| Compound | Case | Theory | Remark | Result |
|---|---|---|---|---|
| α-cristobalite SiO2(101) with 4.9 single silanols per nm² | band of the Hf-N stretch of N bonded to two C and Hf (mixed with the rock of CH3 bonded to N; symmetric N-C stretch of CH3 bonded to N; the higher in wavenumber of 2 such; 2 modes per cell) at the reacting site after the step Al-O-H* + Hf(NMe2)4 → Al-O-Hf(NMe2)3* + HNMe2 (earlier: AlMe3 monomer binds at O-H and loses Me as CH4, then H2O replaces the grafted group's Me with OH, releasing CH4 (twice)), 1.6 nm² cell | r2SCAN+rVV10 | the product may have lower forms | mean length of the stretching bonds 2.026 Å; Cartesian force constant between the bond's two atoms (along the bond) 19.3 eV/Å²; share of the named motion in the band 46 % |
| Si0.5Ge0.5(100), with OH on each dimer's Si and H on its Ge, on alternate sides of the row | band of the O-H stretch of OH bonded to Si (one mode per cell) at the reacting site after the step O-H* + Hf(NMe2)4 → O-Hf(NMe2)3* + HNMe2, 1.2 nm² cell | DFT (PBEsol) | one random arrangement of the alloy; the product may have lower forms | mean length of the stretching bonds 0.976 Å |
| bare monoclinic HfO2(-111) | band of the antisymmetric N-C stretch of CH3 bonded to N (mixed with the rock of CH3 bonded to N; the higher in wavenumber of 2 such; one mode per cell) at the reacting site after the step SiMe2(NMe2)2 → SiMe2(NMe2)* + NMe2*, 1.3 nm² cell | r2SCAN+rVV10 | the product may have lower forms | mean length of the stretching bonds 1.448 Å; Cartesian force constant between the bond's two atoms (along the bond) 19.7 eV/Å²; share of the named motion in the band 65 % |
| β-Si3N4(0001) with NH2 and NH coverages of 6.0 and 6.0 nm⁻² | band of the antisymmetric N-H stretch of weakly hydrogen-bonded NH2 bonded to Si (5 modes per cell) at the reacting site before the step N-MoF5* + N2H4 → N-MoF4(NHNH2)* + HF (earlier: MoF6 binds at N-H and loses F as HF; one surface proton had also moved), 1.5 nm² cell | DFT (PBEsol) | - | mean length of the stretching bonds 1.021 Å |
| bare Ru(0001) | band of the C-C stretch of CH bonded to two C, Pt and Ru (mixed with the bend of CH bonded to two C, Pt and Ru; the lower in wavenumber of 2 such; 2 modes per cell) at the reacting site after the step Pt(MeCp)Me3 → C9H15Pt* + H* (Pt(MeCp)Me3 dissociates at a C-H bond of the ring's methyl), 1.0 nm² cell | DFT (PBEsol) | the product may have lower forms | mean length of the stretching bonds 1.480 Å |
| α-Al2O3(0001) (hydroxylated, bridging OH: 15.3 nm⁻²) | band of the symmetric Hf-O stretch of O bonded to two Al and Hf (mixed with the skeletal bend at Al bonded to six O; bend of OH bonded to two Al and Hf; one mode per cell) at the reacting site before the step O-H* + (O)2HfCl2* → (O)3HfCl* + HCl (earlier: HfCl4 binds at O-H and loses Cl as HCl, then the grafted group loses Cl as HCl to another O-H), 1.4 nm² cell | DFT (PBEsol) | - | mean length of the stretching bonds 1.902 Å |
| Si(100)-(2×1), with one OH and one H on each dimer, and every OH on the same side of the row | band of the Si-O stretch of OH bonded to Si (one mode per cell) at the reacting site after the step O-H* + O-MoO2Cl* → (O)2MoO2* + HCl (earlier: MoO2Cl2 binds at O-H and loses Cl as HCl), 1.2 nm² cell | DFT (PBEsol) | the product may have lower forms | mean length of the stretching bonds 1.682 Å |
| Mo(110) with no preadsorbed species | band of the antisymmetric Mo-O stretch of O bonded to three Mo (the higher in wavenumber of 2 such; one mode per cell) at the reacting site after the step OH* → O* + H* (earlier: OH is adsorbed alone), 1.1 nm² cell | rev-vdW-DF2 | the product may have lower forms | mean length of the stretching bonds 2.054 Å |
| amorphous InGaZnO4 with 6.9 OH per nm² | band of the Si-O stretch of O bonded to Ga and Si (one mode per cell) at the reacting site after the step O-SiH2(NEt2)* + H2O → O-SiH2(OH)* + HNEt2 (earlier: SiH2(NEt2)2 binds at O-H and loses NEt2 as HNEt2), 1.2 nm² cell | r2SCAN+rVV10 | one small patch, and a learned potential made the glass; the product may have lower forms | mean length of the stretching bonds 1.618 Å; Cartesian force constant between the bond's two atoms (along the bond) 28.2 eV/Å²; share of the named motion in the band 70 % |
| W(110) with no preadsorbed species | band of the C-O stretch of O bonded to C and two W (the lower in wavenumber of 2 such; one mode per cell) at the reacting site after the step Mo(CO)6 → Mo(CO)5* + CO*, 1.1 nm² cell | rev-vdW-DF2 | the product may have lower forms | mean length of the stretching bonds 1.403 Å |
| Ir(111) with no preadsorbed species | band of the C-C stretch of CH3 bonded to C (2 modes per cell) at the reacting site after the step ZnEt* → Zn* + Et* (earlier: ZnEt2 dissociates at its bond to Et), 1.0 nm² cell | rev-vdW-DF2 | the product may have lower forms | mean length of the stretching bonds 1.518 Å |